Simulation summary

reaction RhCp(CO)2* → Rh(CO)2* + (Cp)* on Rh(111) by optB88-vdW//rev-vdW-DF2 (remark: the same calculation in rev-vdW-DF2 missed its lab check; it probably has a faster way to split; DFT didn't follow the whole path) → forward barrier Ea,fwd, referenced to the adsorbed reactant 0.44 eV, energy of the activated complex relative to the reactant in the gas phase -2.74 eV
the reaction CNH* → CN* + H* on Ru(10-15) by r2SCAN+rVV10//rev-vdW-DF2 (remark: the same calculation in rev-vdW-DF2 missed its lab check) → forward barrier Ea,fwd, referenced to the adsorbed reactant 1.15 eV
the reaction Mo(CH2CHCHCH2)(CH2CHCCH2)* → Mo(CH2CHCHCH2)* + CH2CHCCH2* on Mo(110) by RPBE//rev-vdW-DF2 (remark: the barrier may be far too high, as the path may not begin at the reactant's lowest pose) → forward barrier Ea,fwd, referenced to the adsorbed reactant 0.70 eV
surface reaction SiI3CH3(ad) → CH3(ad) + SiI3(ad) on Si-terminated TiSi2(021) (C49 phase, axis order a < c < b) by rev-vdW-DF2 (remark: this method missed its lab check; a lower path, on which other bonds change too, may exist; only an estimate, as no saddle converged) → forward barrier Ea,fwd, referenced to the adsorbed reactant 0.58 eV, energy of the activated complex relative to the reactant in the gas phase -0.02 eV
the reaction NH2NH* → NH2N* + H* on Ir(211) by optB88-vdW//rev-vdW-DF2 (remark: the same calculation in rev-vdW-DF2 missed its lab check) → forward barrier Ea,fwd, referenced to the adsorbed reactant 1.22 eV
Rh(CH2CHCH2)2(ads) → Rh(CH2CHCH2)(CH2CHCH)(ads) + H(ads) on RhAl(110) with mixed Al/Rh termination by r2SCAN+rVV10//rev-vdW-DF2 (remark: the same calculation in rev-vdW-DF2 missed its lab check) → forward barrier Ea,fwd, referenced to the adsorbed reactant 0.44 eV
elementary step HCOOH* + * → CHOH* + O* on Co(0001) by RPBE//rev-vdW-DF2 (remark: the barrier may be far too high, as the path may not begin at the reactant's lowest pose) → forward barrier Ea,fwd, referenced to the adsorbed reactant 1.11 eV, energy of the activated complex relative to the reactant in the gas phase 1.07 eV
Al(C2H5)Cl* → Al(C2H5)* + Cl* on the Al-terminated Al3Ti(110) surface by r2SCAN+rVV10//rev-vdW-DF2 (remark: the same calculation in rev-vdW-DF2 missed its lab check; the top lies below the separated reactants or products) → forward barrier Ea,fwd, referenced to the adsorbed reactant 0.26 eV
SiH3OH* → SiH3* + OH* on Si-terminated Mo3Si(110) by r2SCAN+rVV10//rev-vdW-DF2 (remark: the same calculation in rev-vdW-DF2 missed its lab check) → forward barrier Ea,fwd, referenced to the adsorbed reactant 0.33 eV, energy of the activated complex relative to the reactant in the gas phase -1.39 eV
reaction CH3CH* → CH3C* + H* on Ru/Si-terminated CsCl-type RuSi(110) by RPBE//rev-vdW-DF2 → forward barrier Ea,fwd, referenced to the adsorbed reactant 0.21 eV
the reaction iPr-amd* → CH3CH(CH3)NC(CH3)NC(CH3)CH3* + H* on Al/Ni-terminated NiAl(110), iPr-amd: N,N'-diisopropylacetamidinate by rev-vdW-DF2 (remark: this method missed its lab check) → forward barrier Ea,fwd, referenced to the adsorbed reactant 1.20 eV
*MoO2I2 → *MoOI2 + *O on t-MoSi2(112) (tetragonal phase, Si-terminated) by RPBE//rev-vdW-DF2 (remark: the surface itself rearranges) → forward barrier Ea,fwd, referenced to the adsorbed reactant 0.21 eV, energy of the activated complex relative to the reactant in the gas phase -1.23 eV